Computed values

compound	space group	system	method	remark	surface energy [J/m2]
phenacite-type Ge$_{3}$N$_{4}$(0001) surface	-	film 4.7 angstroms in thickness	PET-OMAD-S+D3(BJ) (machine-learned potential)	-	2.45
monoclinic AlO$_{3}$Sc(001) surface	C2/m	film 17.3 angstroms in thickness	DFT-PBEsol	doubtful: it includes the strain energy of another functional's geometry	1.70